Computed values

Ni3P2 (space group P-4m2, no. 115) (on the lattice of Rh3P2) was studied in GGA-PBEsol, where its density of states N(E) averaged over approximately E_F ± 0.2 eV equals 0.737 states/eV per atom. Within r²SCAN+rVV10, WPt3 (space group R-3m, no. 166) is found to have a density of states N(E) averaged over approximately E_F ± 0.2 eV of 0.719 states/eV per atom. HfNbGaC (space group P-6m2, no. 187) (on the lattice of TiNbGaC) was studied in HSEsol, where its density of states N(E) averaged over approximately E_F ± 0.2 eV equals 0.190 states/eV per atom. Within BEEF-vdW, NbRhAuZn (space group I-4m2, no. 119) is found to have a density of states N(E) averaged over approximately E_F ± 0.2 eV of 0.991 states/eV per atom and an avg. Fermi velocity v_F of 2.142 10⁵ m/s. Within vdW-DF3-opt1, Ta5C3P2 (space group R-3m, no. 166) is found to have a density of states N(E) averaged over approximately E_F ± 0.2 eV of 0.281 states/eV per atom. RuI3 (space group P6_3/mcm, no. 193) (+3% shear strain between [0001] and [1-100]) was studied in HSE06+D3(BJ) (remark: doubtful: the cells may be in different spin or electronic states, so their differences needn't come from the stated change), where its density of states N(E) averaged over approximately E_F ± 0.2 eV equals 0.157 states/eV per atom. TiMnFe4 (space group F-43m, no. 216) (+2.25% shear strain between [001] and [110]) was studied in GGA-PBEsol, where its density of states N(E) averaged over approximately E_F ± 0.2 eV equals 0.852 states/eV per atom, its spin polarization near E_F equals 16.28 %, its largest local magnetic moment (spin contribution) equals 3.184 Bohr magnetons, its energy relative to the unstrained structure equals 2.133 meV/atom and its σ_shear equals 2.522 GPa. NbW (space group Amm2) (+1.6% uniaxial strain along [001]) was studied in rSCAN, where its density of states N(E) averaged over approximately E_F ± 0.2 eV equals 0.619 states/eV per atom. CoPd2PtNi4 (space group P4/mmm, no. 123) was studied in HSE, where its density of states N(E) averaged over approximately E_F ± 0.2 eV equals 0.408 states/eV per atom, its spin polarization near E_F equals -36.82 % and its largest local magnetic moment (spin contribution) equals 2.214 Bohr magnetons. Within AM05, FeCoNi2 (space group I4/mmm, no. 139) (+1.2% biaxial strain in the (001) plane) is found to have a density of states N(E) averaged over approximately E_F ± 0.2 eV of 0.792 states/eV per atom, an avg. Fermi velocity v_F of 2.975 10⁵ m/s, a spin polarization near E_F of -61.10 % and a largest local magnetic moment (spin contribution) of 2.713 Bohr magnetons. Within PBEsol+SOC, MgTaPt6 (space group P4/mmm, no. 123) is found to have a density of states N(E) averaged over approximately E_F ± 0.2 eV of 0.514 states/eV per atom. Y8Fe (space group P-62m, no. 189) was studied in LDA, where its density of states N(E) averaged over approximately E_F ± 0.2 eV equals 1.422 states/eV per atom, its spin polarization near E_F equals -2.32 % and its largest local magnetic moment (spin contribution) equals 0.802 Bohr magnetons. Within GGA-PBEsol, Ta5Pd2 (space group I4/mmm, no. 139) (+3.6% uniaxial strain along [100]) is found to have a density of states N(E) averaged over approximately E_F ± 0.2 eV of 0.867 states/eV per atom and a uniaxial normal stress (compression negative) of 4.322 GPa. Pb3SeTe2 (space group Cmmm, no. 65) (at 8 GPa) was studied in TASK, where its density of states N(E) averaged over approximately E_F ± 0.2 eV equals 0.383 states/eV per atom. Within r²SCAN, Ti2Ni5 (space group R-3m) is found to have a density of states N(E) averaged over approximately E_F ± 0.2 eV of 0.996 states/eV per atom, a spin polarization near E_F of -40.31 % and a largest local magnetic moment (spin contribution) of 0.823 Bohr magnetons. PdNb2Te6 (space group C2/m, no. 12) was studied in rVV10, where its density of states N(E) averaged over approximately E_F ± 0.2 eV equals 0.306 states/eV per atom. Sc5Ag4In (space group P4/mmm) was studied in LDA, where its density of states N(E) averaged over approximately E_F ± 0.2 eV equals 0.895 states/eV per atom. Within GGA-PBEsol, ScTaNb (space group P3m1, no. 156) is found to have a density of states N(E) averaged over approximately E_F ± 0.2 eV of 1.208 states/eV per atom, an avg. Fermi velocity v_F of 2.958 10⁵ m/s, a polycrystalline shear modulus in the Voigt-Reuss-Hill approximation of 45.35 GPa, an isotropic Young's modulus in the Voigt–Reuss–Hill (VRH) scheme of 122.1 GPa, an elastic tensor component C11 of 202.9 GPa and an elastic tensor component C12 of 111.9 GPa. Within LAK, BaMgAgGa (space group R3m, no. 160) (+1.2% uniaxial strain along [0001]) is found to have a density of states N(E) averaged over approximately E_F ± 0.2 eV of 0.596 states/eV per atom and an avg. Fermi velocity v_F of 3.807 10⁵ m/s. TiPd2 (space group I4/mmm, no. 139) (-3% uniaxial strain along [100]) was studied in MS2, where its density of states N(E) averaged over approximately E_F ± 0.2 eV equals 0.571 states/eV per atom and its avg. Fermi velocity v_F equals 3.747 10⁵ m/s. Co6BGe2 (space group P-62m, no. 189) was studied in vdW-DF-cx, where its density of states N(E) averaged over approximately E_F ± 0.2 eV equals 1.102 states/eV per atom, its spin polarization near E_F equals -46.18 % and its largest local magnetic moment (spin contribution) equals 0.976 Bohr magnetons. Within WC, Hf3ZrC2 (space group Pm, no. 6) is found to have a density of states N(E) averaged over approximately E_F ± 0.2 eV of 0.540 states/eV per atom. Within HSE, Sc2Sb (space group P4/nmm, no. 129) is found to have a density of states N(E) averaged over approximately E_F ± 0.2 eV of 0.498 states/eV per atom. Within r²SCAN, LaAu4Cd3 (space group P4/mmm, no. 123) (on the lattice of LaAu4Al3) is found to have a density of states N(E) averaged over approximately E_F ± 0.2 eV of 0.448 states/eV per atom. ReRu4Co3 (space group Cmm2, no. 35) (at 1.5 GPa) was studied in GGA-PBEsol, where its density of states N(E) averaged over approximately E_F ± 0.2 eV equals 1.159 states/eV per atom, its spin polarization near E_F equals 0.21 % and its largest local magnetic moment (spin contribution) equals 0.473 Bohr magnetons. Rb2Ga2PbSn (space group P4mm) was studied in GGA-PBEsol (remark: doubtful), where its density of states N(E) averaged over approximately E_F ± 0.2 eV equals 0.426 states/eV per atom. CrS (space group P6_3/mmc, no. 194) (on the lattice of CrSe) was studied in LDA, where its density of states N(E) averaged over approximately E_F ± 0.2 eV equals 0.879 states/eV per atom, its spin polarization near E_F equals 17.55 %, its largest local magnetic moment (spin contribution) equals 2.637 Bohr magnetons, its spin-orbit-induced magnetic anisotropy energy (positive for an easy axis) equals -0.126 meV/atom, its magnetocrystalline anisotropy energy per unit volume (positive values favor an easy axis) equals -1.301 MJ/m³ and its orbital moment of the most magnetic element equals -0.026 Bohr magnetons. In the lab, unstrained CrS (C2/c) shows an ordered moment of 3.4 μB (for Cr, 77 K). Within MS0, Au2AgSb (space group P4/mmm, no. 123) is found to have a density of states N(E) averaged over approximately E_F ± 0.2 eV of 0.305 states/eV per atom and an avg. Fermi velocity v_F of 10.48 10⁵ m/s. YTi2Al4 (space group I4/mmm, no. 139) was studied in PBEsol+SOC, where its density of states N(E) averaged over approximately E_F ± 0.2 eV equals 1.021 states/eV per atom. Y2Pb (space group P4/nmm, no. 129) (on the lattice of Y2Sb) was studied in HSE, where its density of states N(E) averaged over approximately E_F ± 0.2 eV equals 0.344 states/eV per atom, its polycrystalline shear modulus in the Voigt-Reuss-Hill approximation equals 42.02 GPa, its isotropic Young's modulus in the Voigt–Reuss–Hill (VRH) scheme equals 105.4 GPa, its elastic tensor component C11 equals 103.9 GPa, its elastic tensor component C12 equals 59.24 GPa and its elastic tensor component C13 equals 39.73 GPa. Within HSE, TaW4Cr4 (space group I4/mmm, no. 139) (+1% biaxial strain in the (001) plane) is found to have a density of states N(E) averaged over approximately E_F ± 0.2 eV of 0.384 states/eV per atom. Hf2SnS4Te2 (space group P3m1, no. 156) (-0.8% biaxial strain in the (0001) plane) was studied in r²SCAN-L, where its density of states N(E) averaged over approximately E_F ± 0.2 eV equals 0.213 states/eV per atom.